formula, space group, functional, Ba-site bond length averaged over the 6 nearest neighbours [Å]
BaTaO2, #12, r2SCAN, 2.774
ordered Ba0.25Ca0.75O3, #5, r2SCAN, 2.696
BaCrMoO6, #8, PBEsol, 2.623